Calculated properties

In2ZrCl6 [C2/m, No. 12], (001) surface, film thickness 5.7 Å by PET-MAD-S 1.6 (machine-learned potential) (remark: doubtful) => γ_surf 0.0 J/m²
CaAu2Si2 [I4/mmm, No. 139], (100) surface, film thickness 8.6 Å by DFT (r2SCAN) => γ_surf 1.0 J/m²
β-Nb2C [P-31m], (10-10) surface, 20.2 Å film by DFT (r2SCAN) => γ_surf 3.1 J/m²
La2GaN3 [C2/c, No. 15], (001) surface, film thickness 5.9 Å by DFT (PBEsol) => γ_surf 1.4 J/m²
CaYSeS [R3m], (11-20) surface, 7.9 Å film by DFT (PBEsol) => γ_surf 1.1 J/m²
LuCuO2 [R-3m, No. 166], (11-20) surface, film thickness 5.1 Å by MACE-MPA-0 (machine-learned potential) => γ_surf 1.2 J/m²
Be3ZnCd2Se3Te3 [P31m, No. 157], (10-10) surface, film thickness 18.3 Å by revTPSS (remark: doubtful: it includes the strain energy of another functional's geometry) => γ_surf 0.3 J/m²
Cd5OS4 [I-4m2, No. 119], (100) surface, film thickness 6.1 Å by DFT (PBEsol) (remark: doubtful: the cells may differ in a second way, such as a distortion that only some of them made, so their differences needn't come from the stated change) => γ_surf 0.5 J/m²
Y3Sc7 [C2/m, No. 12], (010) surface, film thickness 4.7 Å by hybrid DFT (HSE06) (remark: doubtful: it includes the strain energy of another functional's geometry) => γ_surf 1.0 J/m²
TaH2 [Fm-3m, No. 225], (111) surface, film thickness 5.2 Å by DFT (PBEsol) => γ_surf 1.4 J/m²
CaPtH4 [Immm], (100) surface, 5.8 Å film by hybrid DFT (HSE06) => γ_surf 0.6 J/m²
Ba2HfOS3 [Immm, No. 71], (010) surface, film thickness 10.0 Å by r2SCAN+D3(BJ) => γ_surf 0.8 J/m²
Ga3Al2Sb5 [C2], (100) surface, 4.8 Å film by SOGGA (remark: doubtful: it includes the strain energy of another functional's geometry) => γ_surf 0.8 J/m²
Nb8Au [I4/mmm], (110) surface, 6.8 Å film by DFT (PBEsol) => γ_surf 2.8 J/m²
Mg2GeSi2O8 [C2/m, No. 12], (001) surface, film thickness 22.9 Å by rigid-ion Morse (force field) => γ_surf 1.8 J/m²
SrRh2SiGe [P4/nmm, No. 129], (110) surface, film thickness 6.3 Å by r2SCAN+SOC (remark: doubtful: it includes the strain energy of another functional's geometry) => γ_surf 1.2 J/m²
SrLaAu3 [Cmcm], (001) surface, 4.6 Å film by DFT (PBEsol) => γ_surf 0.9 J/m²
CaBi2O6 [P-31m, No. 162], (11-20) surface, film thickness 8.3 Å by MACE-MPA-0 (machine-learned potential) => γ_surf 0.8 J/m²
NbW [Amm2], (010) surface, 9.6 Å film by PET-OMAD-S (machine-learned potential) => γ_surf 3.3 J/m²
Y2LuScO6 [P21/c, No. 14], (010) surface, film thickness 10.9 Å by DFT (r2SCAN) => γ_surf 1.5 J/m²
In6HgTe4 [P-1, No. 2], (110) surface, film thickness 8.1 Å by r2SCAN+SOC (remark: doubtful: it includes the strain energy of another functional's geometry) => γ_surf 0.1 J/m²
Zr4SnC2Se [P-6m2], (11-20) surface, 8.5 Å film by DFT (PBEsol) => γ_surf 2.1 J/m²
rhombohedral ScCuO2, (11-20) surface, film thickness 4.8 Å by DFT (r2SCAN) => γ_surf 1.3 J/m²
Ni2CuAl4 [R3m, No. 160], (11-20) surface, film thickness 6.9 Å by DFT (PBEsol) => γ_surf 1.5 J/m²
TiCrIrZn [F-43m, No. 216], (110) surface, film thickness 10.7 Å by DFT (PBEsol) => γ_surf 2.5 J/m²
Mg4ZnSn3 [P4/mmm], (110) surface, 11.3 Å film by DFT (PBEsol) => γ_surf 0.6 J/m²
VRuRhZn [F-43m, No. 216], (110) surface, film thickness 8.4 Å by r2SCAN+SOC => γ_surf 2.5 J/m²
Mg2C3 [Pnnm], (100) surface, 15.8 Å film by r2SCAN+D4 (remark: doubtful: it includes the strain energy of another functional's geometry) => γ_surf 1.6 J/m²
Cd2Hg3Te5 [Imm2], (100) surface, 9.2 Å film by MACE-MPA-0 (machine-learned potential) => γ_surf 0.1 J/m²
MgCd2S2Te [P3m1, No. 156], (11-20) surface, film thickness 10.6 Å by r2SCAN+D4+SOC (remark: doubtful: it includes the strain energy of another functional's geometry) => γ_surf 0.4 J/m²
BaZnO2 [Pna21], (010) surface, 11.0 Å film by MACE-MPA-0+D3(BJ) (machine-learned potential) => γ_surf 0.7 J/m²
Al2CO [I-42d, No. 122], (110) surface, film thickness 9.4 Å by HSEsol (remark: doubtful: it includes the strain energy of another functional's geometry) => γ_surf 2.1 J/m²